Computed values

Compound; Symmetry; Functional; Spectral reflectance at 589 nm [%]; Real refractive index (589 nm); Imaginary part of the refractive index at 589 nm; Real refractive index (193 nm); Imaginary part of the refractive index at 193 nm
MgCd2Zn2O5; I-4m2; hybrid DFT (HSE06); 16.17; 2.330; 0.170; 1.890; 0.405